First-principles data

| compound | system | method | remark | result |
|---|---|---|---|---|
| amorphous In-Ga-Zn-O (In:Ga:Zn = 10:1:1) | O atom (bonded to 4 In; 3.37 Å from the defect) at an O vacancy holding one H (charge -1; as H on metal; the missing O was bonded to 4 In; nearest metals In at 2.2 Å, In at 2.4 Å, In at 2.5 Å, In at 2.6 Å and In at 2.6 Å) | DFT (r2SCAN) | such values missed their lab check; a learned potential made the glass; it may ionize in a larger cell; metals trap two of the electrons, and in HSE06 such forms are almost never as stable as charge +1 | quadrupole coupling C_Q of ¹⁷O -2.15 MHz; field-gradient asymmetry η 0.81 |
| third intermediate in the aqueous oxidation of the Ge-Si bond of Ge(SiH3)(OH)2-SiH3 (a cluster model of SiGe) by H2O2 with HF | 3 further explicit waters, etchant at 1 mol/L, its parts already together, multistep oxidation; at this point: with the bond broken and nothing in its place | B3LYP-D4/C-PCM | - | Ge-Si distance (bond to the leaving group) 3.200 Å |
| reduced-density amorphous InGaZnO4 (ρ = 5.24 g cm⁻³) | Ga atom (bonded to 4 O; 3.71 Å from the defect) at an O vacancy holding one H (charge -1; as H on metal; the missing O was bonded to 2 Ga and 1 Zn; nearest metals Zn at 1.5 Å, Ga at 1.7 Å, Ga at 2.1 Å, In at 3.3 Å and In at 3.8 Å) | DFT (r2SCAN) | not checked against measurements; a learned potential made the glass; metals trap two of the electrons, and in HSE06 such forms are almost never as stable as charge +1; without the cell's charged background, about 0.2 eV higher per unit of positive charge; with the core hole its sign may differ | initial-state Ga 1s binding-energy shift (relative to its element's mean in the defect-free film) -0.14 eV; initial-state Ga 1s binding-energy shift (relative to the same atom without the defect) -0.19 eV |
| reaction Hf(N(CH3)2)* → Hf(CH3NCH2)* + H* on Hf/N-terminated HfN(100) | - | RPBE//rev-vdW-DF2 | this method puts whole depositions too far uphill; the program warned about an electronic state | reaction energy (each species adsorbed separately) -0.18 eV |